[r2SCAN] amorphous oxide with a metal composition of In:Ga:Zn = 3:2:1, O atom (bonded to 2 In, 1 Ga and 1 Zn; 3.88 Å from the defect) at interstitial H (charge -1; as H on metal; nearest metals Zn at 1.7 Å, Zn at 1.8 Å, Ga at 3.1 Å, Zn at 3.1 Å and Ga at 3.2 Å) (remark: such values missed their lab check; a learned potential made the glass; usually not the lowest form at this charge): quadrupole coupling C_Q of ¹⁷O = -2.69 MHz, field-gradient asymmetry η = 0.77
[a collision-limit estimate on PBE0-D3(BJ)] gas-phase reaction MgCp(OMe) → MgCp + OMe (remark: not checked against measurements): log10 of an upper bound on the high-pressure rate constant in s⁻¹ (200 °C) = -22.7, log10 of an upper bound on the high-pressure rate constant in s⁻¹ (300 °C) = -15.6, log10 of an upper bound on the high-pressure rate constant in s⁻¹ (400 °C) = -10.6
[r2SCAN+rVV10//rev-vdW-DF2] MoO2(acac)2* to MoO(acac)2* + O* conversion on the (110) surface of molybdenum precovered with 24.0 boron atoms per nm², 1.75 nm² cell, acac: acetylacetonate (remark: the same calculation in rev-vdW-DF2 missed its lab check on clean surfaces' barriers; the barrier may be too high, as the path starts above the reactants' lowest state; the search may have missed a lower arrangement of the layer): energy of the transition state relative to the gas-phase reactant = -1.70 eV
[PBE0-D3(BJ)//ωB97X-D3(BJ)] gas-phase dipolar dissociation e⁻ + YCl3(py) → YCl3⁻ + py⁺ + e⁻, py: pyridine (remark: not checked against measurements): thermochemical threshold energy at 0 K = 9.03 eV
[LAK on r2SCAN geometries] amorphous indium-gallium oxide (2:1 In:Ga), O atom (bonded to 3 In; 3.24 Å from the defect) at an O vacancy holding one H (charge -1; as H on metal; the missing O was bonded to 2 In and 1 Ga; nearest metals Ga at 1.9 Å, In at 2.1 Å, In at 2.3 Å, In at 3.2 Å and Ga at 3.3 Å) (remark: such values missed their lab check; a learned potential made the glass; metals trap two of the electrons, and in HSE06 such forms are almost never as stable as charge +1): quadrupole coupling C_Q of ¹⁷O = 6.02 MHz
[RPBE//rev-vdW-DF2] CH3 on the Si-terminated (112) surface of tetragonal WSi2 bearing 4.0 N(CH3)2 species per nm², slab cell with a surface area of 1.24 nm² (remark: the same calculation in rev-vdW-DF2 missed its lab check on clean surfaces): adsorption energy (negative if bound) = -1.91 eV, change in adsorption energy from the clean surface (positive if weaker) = 0.63 eV
[B3LYP-D4/C-PCM] Si–N bond-breaking reaction between OH⁻ and Si(NH2)2-NH in the Si3N4 model ring Si(NH2)2NH(SiH2NH)3 under aqueous conditions, 3 additional explicit water molecules, 1 M etchant, associative mechanism (remark: this method missed its lab check; ωB97M-V's Si-N barriers are far below those from measured etch rates): Gibbs energy rise at 25 °C (between the two points that set ωB97M-V's barrier) = 86.1 kJ/mol
[r2SCAN] polar orthorhombic (Pca21) ZrO2 with S on 3.12% of the anion sites, stress-free Zr32O62S2 supercell, uniform polarization switching with interchange of the polar and nonpolar layers (remark: the same calculation in r2SCAN+rVV10 missed its lab check; real films switch at far lower fields): intrinsic coercive field from the path's steepest slope (forward) = 11.0 MV/cm, intrinsic coercive field from the path's steepest slope (backward) = 7.1 MV/cm
[PBEsol on r2SCAN geometries] zirconium boride (ZrB2) (space group #191), Os solute, chemical potentials bounded by the elemental phases or spontaneous vacancy formation, competing compounds not considered (remark: not checked against measurements; may not be converged with the cell's size; this route is in doubt): equilibrium activation energy of diffusion as an interstitial, from its most stable site (Zr-rich) = 7.80 eV, equilibrium activation energy of diffusion as an interstitial, from its most stable site (B-rich) = 10.95 eV
[HISS] In on As's site near the interface of HfO2 on In-terminated InAs(001), 5.0 Å into the InAs from interface 2, the lower cation-terminated (001) face of InAs against HfO2, at a site bonded to 4 In (remark: one site in one model; the same calculation in HSE06 missed its lab check): transition level above valence band of InAs (+1/0) = 0.27 eV, transition level above valence band of InAs (0/-1) = 0.55 eV
[rev-vdW-DF2] SiHCl3 on the Si-terminated (112) surface of tetragonal MoSi2 bearing 8.1 CO species per nm², slab cell with a surface area of 1.24 nm² (remark: this method missed its lab check on clean surfaces; the surface itself rearranges; the layer rearranges into a lower form than its reference; an adsorbed state may be short-lived; the layer has a lower arrangement that the search missed; may include a further rebuilding of the surface): adsorption energy (negative if bound) = -0.41 eV, change in adsorption energy from the clean surface (positive if weaker) = -0.01 eV
[r2SCAN] amorphous In-Ga oxide (In:Ga = 1:1), O atom (bonded to 2 In and 2 Ga at 1.89 to 2.31 Å), defect-free, quenched sample 8 (remark: such values missed their lab check; a learned potential made the glass; the sign means little, as η is near 1): quadrupole coupling C_Q of ¹⁷O = 2.99 MHz, field-gradient asymmetry η = 0.95
[PBEsol on HSE06 geometries] a-SiO2/a-InGaZnO4 stack, O vacancy with added Cl (charge +1; 1.5 Å into the amorphous InGaZnO4 from the interface; nearest its centre are Cl at 0.0 Å, In at 2.6 Å and In at 2.6 Å) in a stack (remark: atoms' shifts narrowly missed their lab check; one small model of the interface): initial-state O 1s binding-energy shift caused by the defect (one atom 3.0 Å from the defect's centre, the higher in value of 2 sorts there) = 0.34 eV, initial-state O 1s binding-energy shift caused by the defect (one atom 3.2 Å from the defect's centre, the 3rd highest in value of 3 sorts there) = 0.09 eV, initial-state O 1s binding-energy shift caused by the defect (one atom 3.2 Å from the defect's centre, the 2nd highest in value of 3 sorts there) = 0.15 eV, initial-state O 1s binding-energy shift caused by the defect (one atom 3.2 Å from the defect's centre, the highest in value of 3 sorts there) = 0.56 eV, initial-state O 1s binding-energy shift caused by the defect (one atom 3.3 Å from the defect's centre) = 0.43 eV, initial-state O 1s binding-energy shift caused by the defect (one atom 3.4 Å from the defect's centre, the lower in value of 2 sorts there) = 0.17 eV
[DD-PBE0 on r2SCAN geometries] Ir atom dissolved interstitially in amorphous Nb2O5, averaged over the lowest-energy site in each cell (remark: not checked against measurements; a learned potential made the glass; a charge between them is left out, as it didn't stay on the guest): transition level above valence band (+1/-1) = 3.68 eV
[rev-vdW-DF2] Ge(100)-(2×1) with coadsorbed OH and H (one pair per dimer, all OH along one edge of the dimer row), band of the O-H stretch of OH bonded to Ge (one mode per cell) at the reacting site after the step O-H* + SiMe3(NMe2) → O-SiMe3* + HNMe2, 1.3 nm² per periodic cell (remark: not checked against measurements; the product may have lower forms): infrared intensity (per cell, field normal to the surface) = 16 km/mol
[LAK on r2SCAN geometries] amorphous In-Ga-Zn oxide (In:Ga:Zn = 2:1:3), Ga atom (bonded to 5 O; 3.07 Å from the defect) at an O vacancy (charge +2; the missing O was bonded to 3 In and 1 Ga; nearest metals In at 2.2 Å, In at 2.3 Å, In at 2.5 Å, Ga at 2.6 Å and Ga at 3.1 Å) (remark: such values missed their lab check; a learned potential made the glass): quadrupole coupling C_Q of ⁷¹Ga = 6.4 MHz
[optB88-vdW//rev-vdW-DF2] SiCl4(ads) → SiCl3(ads) + Cl(ads) over O-precovered (12.3 per nm²) Ru/Si-terminated RuSi(110) of the CsCl type, slab cell with a surface area of 0.97 nm² (remark: the same calculation in rev-vdW-DF2 missed its lab check on clean surfaces' barriers; the layer has a lower arrangement that the search missed; the surface itself rearranges; counts from the reactant's rearranged layer; the search may have missed a lower arrangement of the layer; may include a further rebuilding of the surface; only an estimate, as no saddle converged; DFT didn't follow the whole path; the clean surface's value is doubtful): energy of the transition state less that on the clean surface, both relative to the gas = 1.29 eV
[PBEsol on HSE06 geometries] ZrSiO4 (space group I41/amd), La on Zr's site next to N on O's site, charge 0, spin 1, about Cs symmetry, nucleus: La with 7 O at 2.30 to 2.47 Å and 1 N at 2.67 Å, part of the defect, 2.67 Å from the atom with the most spin (remark: the ground state is unsure): net spin on the atom (in its Voronoi cell) = 0.028 electrons
[r2SCAN with HSE06 band edges] beta-Ga2O3 (space group C2/m), S on O's site, on the 4i site with 3 Ga neighbours at a mean 1.91 Å, in the growth that favours it most, with chemical potentials relative to the elements of 0 eV for S and -2.13 eV for O (remark: a lower state may be missing; not checked against measurements): formation energy with Fermi level at valence band top (charge 0) = 1.22 eV, formation energy with Fermi level in mid gap = 1.22 eV
[PBEsol ΔSCF on r2SCAN geometries] amorphous SiO2 between TiN(001) electrodes with 1.7 more O per nm², Ti atom (bonded to 1 O at 1.84 Å and 5 N at 2.10 to 2.22 Å; bonded to the added O; in the electrode's outer plane) at interstitial O (1.8 Å into the amorphous SiO2 from the electrode's outer plane) in a stack (remark: atoms' shifts narrowly missed their lab check; one small model of the interface): core-level Ti 2p3/2 binding energy (from the Fermi level, calibrated to one measured line) = 456.20 eV, core-level Ti 2p binding-energy shift (relative to the mean line inside the electrode without the defect) = 0.66 eV, initial-state part of the Ti 2p shift (relative to the mean line inside the electrode without the defect) = 0.54 eV, final-state (screening) part of the Ti 2p shift (relative to the mean line inside the electrode without the defect) = 0.12 eV
[HSE06] single O vacancy in the near-interface region of an amorphous SiO2/(-201)-oriented β-Ga2O3 structure, 3.0 Å into β-Ga2O3 from interface 2, site bonded to 4 Ga (remark: one site in one model; a metastable level; includes a wider rearrangement of the stack; not converged with the cell's size; this method missed its lab check; includes rebonding): vertical level above valence band of β-Ga2O3 (charge +1 to +2) = 1.79 eV, relaxation energy after the vertical transition (charge +1 to +2) = 2.25 eV, mass-weighted displacement ΔQ between the charge states (+2/+1) = 25.3 amu^½ Å
[r2SCAN] Mg substituting for Ti at the coincidence interface of C54 TiSi2(001) with Si-terminated 3C-SiC(111), one solute atom per 0.59 nm², matched at 3:7 surface cells, rotated by 10.7°, SiC strained by 1.6% and 1%, with a the shortest axis and c the longest (remark: this method missed its lab check; an idealized interface, with no sites tried inside the SiC; includes a transfer of charge that parted faces wouldn't have): Rice-Wang change in the work of separation per solute atom (negative if embrittling) (solute on the SiC fracture surface) = -0.93 eV, change in the work of separation per area (solute on the SiC fracture surface) = -0.25 J/m²
[DD-r2SCAN] bixbyite diindium trioxide, tellurium substitutional on oxygen, spin magnetic moments of 1 and 0 μB in charge states +3 and +2, respectively, metastable in charge state +2 (remark: it has rearranged away from the named sites; one charge is never the lowest (negative U)): mass-weighted displacement ΔQ between the charge states (+3/+2) = 5.27 amu^½ Å, largest displacement of an atom between the charge states (+3/+2) = 0.42 Å
[HSE06] Si vacancy with added H near the interface of pseudomorphic Si0.75Ge0.25 on Si(001), distance from interface 1 into the Si: 3.4 Å (remark: one site in one model; one charge is only metastable; this method missed its lab check): transition level above valence band of Si0.75Ge0.25 (+1/0) = -0.09 eV, transition level above valence band of Si0.75Ge0.25 (-1/-2) = 0.95 eV